Calculated properties

compound  space group  case  method  remark  result
monoclinic AsSe2  #12  isolated sheet, 1L  rVV10  -  energy of cleavage 0.43 J m-2
orthorhombic titanium aluminum oxide Ti2AlO5  #63  (001) surface, 19.3 Å thick film  DFT-PBEsol  -  electronic density of states near the Fermi level (within about 0.2 eV) 0.541 states/eV per atom
tetragonal Sc-Ag-Zn compound Sc2AgZn  #123  substitutional Hf impurity at the Sc site, 1 out of 16  DFT-PBEsol  -  electronic density of states near the Fermi level (within about 0.4 eV) 0.902 states/eV per atom
rhombohedral Cd4HgS4Se  #160  -  Stillinger-Weber (force field)  -  Hill shear modulus 35.45 GPa; Young's modulus (Voigt–Reuss–Hill average) 89.06 GPa; C11 111.2 GPa; C12 37.14 GPa; C13 33.97 GPa; C33 115.1 GPa
monoclinic Ti-Cu-Al compound TiCu7Al5  #5  neutral missing Al atom (next to 5 Al, 8 Cu and 1 Ti), supercell size: 26 atoms  HISS  -  electronic density of states near the Fermi level (within about 0.4 eV) 0.291 states/eV per atom
Hf2Nb2Zn  I4/mmm  (110) surface, 9.4 Å film  vdW-DF2  -  WF 3.99 eV
TiNb3Co4Si4  Pm  -  MACE-MPA-0 (machine-learned potential)  -  Hill shear modulus 55.06 GPa; Young's modulus (Voigt–Reuss–Hill average) 147.2 GPa; maximum phonon frequency at Γ (simulation cell) 315.5 cm-1; enthalpy of mixing ΔH_mix from the R-3m end members NbCoSi and TiCoSi 10.39 meV per atom; νH 0.337; polycrystalline P-wave velocity 5.982 km/s
ScSe5  Cmcm  sheet, 1 layer  DFT (LDA)  doubtful: it includes the strain energy of another functional's geometry  E_f -0.59 eV/atom
hexagonal francium manganese chloride FrMnCl3  #194  -  DFT (r2SCAN)  -  cell length a 7.419 Å; c-axis lattice parameter 6.243 Å
monoclinic BiTeSe4  #10  isolated sheet, layer count 4  DFT (LDA)  -  energy of cleavage 0.34 J m-2
monoclinic zirconium titanium silicide Zr3Ti5Si8  #6  substitutional Ag impurity at the Ti site (site 5 of 5), 10% Ag substitution  DFT-PBEsol  -  electronic density of states near the Fermi level (within about 0.4 eV) 0.438 states/eV per atom
Ag3Cu4  P1  neutral Ag-on-Cu antisite (next to 6 Ag and 5 Cu), 35-atom cell  hybrid DFT (HSE06)  -  electronic density of states near the Fermi level (within about 0.4 eV) 0.227 states/eV per atom